DFT results

formula  symmetry  method  remark  net magnetic moment [μB per atom]
orthorhombic CoPtPdMn  Pmmm, orthorhombic  LDA  not the ground state  1.44